Simulation summary

According to HSE06, Co on W's site beside O on Se's site in free-standing monolayer 2H-WSe2 (remark: such values missed their lab check) has a (+1/0) level relative to the valence band maximum of 0.17 eV, a (+1/0) level's depth below the conduction band minimum of 1.90 eV, an absolute (+1/0) transition level (vacuum level = 0) of -5.30 eV, a (0/−1) level relative to the valence band maximum of 1.17 eV, a (0/−1) level's depth below the conduction band minimum of 0.91 eV and an absolute (0/-1) transition level (vacuum level = 0) of -4.31 eV.
According to HSE06, Sn on Hf's site next to interstitial O in monoclinic HfO2 (P21/c) (charge -1, spin 1/2, about C1 symmetry) (remark: this charge is never the stable one) has a combined contribution of all hafnium atoms to the net spin magnetisation of -0.04 electrons, a combined contribution of all oxygen atoms to the net spin magnetisation of 1.04 electrons and a combined contribution of all tin atoms to the net spin magnetisation of 0.00 electrons.
At the HSE06 level, Cu on Ge's site in rutile GeO2 (P42/mnm) (charge 0, spin 3/2, about Cs symmetry) shows a combined contribution of all copper atoms to the net spin magnetisation of 1.13 electrons, a combined contribution of all germanium atoms to the net spin magnetisation of -0.01 electrons and a combined contribution of all oxygen atoms to the net spin magnetisation of 1.89 electrons.
According to LAK on r²SCAN geometries, Si3Ge:Pb (P-4m2, 4.17% of Si sites, [Pb] = 1.5×10²¹ cm⁻³) (ordered alloy host, neutral dopants in a periodic supercell, site with 2 Si and 2 Ge neighbors, lattice fixed at undoped r2SCAN values, C2v site, without spin-orbit coupling) (remark: not checked against measurements; another form is close in energy, and other methods may prefer it) has a shift of the valence band maximum on doping, referenced to the host atomic cores of 0.134 eV, a VBM spectral weight of 91 %, a Pb share of the VB edge of 8.3 %, a CBM shift upon doping, with host-core alignment of 0.013 eV, a spectral weight retained by the conduction band edge of 96 % and an atom-projected weight of Pb at the conduction band edge EC of 2.0 %.
At the r²SCAN ΔSCF on r²SCAN+rVV10 geometries level, a C atom (in a molecule with no bond to the surface; bonded to 3 H and C; one of 2 alike) of intact adsorbed tricarbonyl(2,3-dimethylbutadiene)ruthenium on Al2O3 (amorphous, 7.2 surface OH per nm²) (at a coverage of 0.90/nm²) (remark: not checked against measurements; one small patch, and a learned potential made the glass; the surface is metastable, as it has a lower form) shows a core-level C 1s binding-energy shift (relative to C bonded to 3 H and C in gaseous Ru(dmbd)(CO)3) of -0.58 eV, an initial-state part of the C 1s shift (relative to C bonded to 3 H and C in gaseous Ru(dmbd)(CO)3) of 0.07 eV and a final-state (screening) part of the C 1s shift (relative to C bonded to 3 H and C in gaseous Ru(dmbd)(CO)3) of -0.65 eV.
At the LAK on r²SCAN geometries level, an In atom (bonded to 6 O at 2.08 to 2.38 Å) in amorphous In-Ga oxide (In:Ga = 2:1) (defect-free, quenched sample 7) (remark: such values missed their lab check, which had only other elements; a learned potential made the glass) shows a QCC C_Q for In-115 of 266 MHz.
According to r²SCAN+rVV10//rev-vdW-DF2, the COOH* fragmentation step giving CO* + OH* on a HfN(100) slab with an Hf/N mixed termination (remark: not checked against measurements) has a reaction energy relative to isolated adsorbed species, without coadsorbate interactions of -0.70 eV.
According to r²SCAN, substitutional Cl on a Si site at the C54 TiSi2(001)/N-terminated wurtzite AlN(000-1) coincidence interface (energetically preferred site, 0.79 nm² of interface per solute atom, supercell of 4:9 surface unit cells, rotated 0.1°, strain on AlN 2.5% and 1.9%, cell setting with a shortest and c longest) (remark: an idealized interface, with no sites tried inside the AlN) has a d_min(Cl-Ti) at the Cl solute of 2.39 angstrom, a d_min(Cl-N) at the Cl solute of 2.77 angstrom, a d_min(Cl-Si) at the Cl solute of 2.87 angstrom, a d_min(Cl-Al) at the Cl solute of 3.01 angstrom, a net Bader charge of the Cl solute of -0.77 e and a site volume of the Cl solute from Voronoi tessellation of 20.0 Å³.
According to r²SCAN, Bi segregated at the Σ9 (114)[1-10] symmetric tilt grain boundary in fcc Cu (solute in place of a boundary-plane Cu atom, 1 per 1.08 nm²) (remark: this method missed its lab check) has a segregation energy relative to a substitutional site in bulk Cu (negative = favorable segregation) of -0.20 eV.
According to HSE06 ΔSCF on r²SCAN geometries, a Ga atom (neighbours O at 1.83, 1.85 and 1.86 Å; H at 1.57 Å; nearest metal Zn at 3.01 Å; 1.57 Å from the defect) at an O vacancy with one H 3.1 Å away (charge -1; as H on metal; the missing O was bonded to 3 Ga; the metals nearest to the vacant site are Ga at 1.6 Å, Ga at 2.3 Å, Ga at 2.6 Å, Ga at 3.0 Å and Zn at 3.2 Å) in amorphous multicomponent oxide with In, Ga and Zn cations in a mole ratio of 1:4:1 (remark: not checked against measurements; a learned potential made the glass; it may ionize in a larger cell; metals trap two of the electrons, and in HSE06 such forms are almost never as stable as charge +1; includes a lasting rearrangement of the glass; without the cell's charged background, about 0.2 eV higher per unit of positive charge) has a ΔBE(Ga 2p) relative to the Ga mean in the defect-free film of -0.40 eV.
According to r²SCAN+rVV10, the reaction Si-H + H2 → Si-H + H2 of one molecule with one Si-H bond in a-SiCN:H with 21 at.% H (modeled as Si46N32C26H28) (at one 1.46 Å bond picked for a low product, with the attacked Si bonded to 1 H, 2 N and 1 C, and the leaving H to 1 Si, with the molecule beside it, before it reacts) (remark: the glass is a bond-switching model) has a distance between the attacked Si and the leaving H of 1.46 angstrom, a Si···H separation of the attacked centre and the guest molecule's attacking atom of 6.27 angstrom, a r(attacking H···transferred H) of 0.75 angstrom and a distance of the transferred hydrogen atom from the leaving hydrogen atom of 6.70 angstrom.
According to r²SCAN ΔSCF on r²SCAN+rVV10 geometries, an N atom (in C6H14NSi; bonded to 2 C and Si) of reacted SiH3(NiPr2) (split into C6H14NSi (on Pt) and 3 × H (on Pt)) on clean (111) surface of platinum (at a coverage of 0.94/nm²) (remark: not checked against measurements; other products may be lower) has a N 1s CLS (reference: N bonded to 2 C and Si in SiH3(NiPr2) gas, WF of the adsorbate-free surface added) of -0.06 eV, an initial-state part of the N 1s shift (relative to N bonded to 2 C and Si in gaseous SiH3(NiPr2), after adding the adsorbate-free surface's work function) of 2.17 eV and a final-state (screening) part of the N 1s shift (relative to N bonded to 2 C and Si in gaseous SiH3(NiPr2), after adding the adsorbate-free surface's work function) of -2.23 eV.